DFT results

With DFT-r2SCAN, we obtain for Hg substituting for In (site 1 of 4) in In4AlAsSb4 [Cm] (1 in 12) a theoretical HOMO-LUMO gap of 0.000 eV.